DFT results

crystal  symmetry  method  vt (polycrystal) [km s⁻¹]  Debye temperature from elastic constants [K]
AgZn3InSe5  P1  r2SCAN  2.004  229.7